Calculated properties

1. WMoSeTe3 (space group P3m1, #156), -2.4% (0001) biaxial strain, out-of-plane dimension fixed: rev-vdW-DF2 theoretical smallest direct gap 0.944 eV
2. Sr2ZrPbO6 (strontium zirconium lead oxide) (space group P4mm, #99): DFT (PBE) volume 16 Å³/atom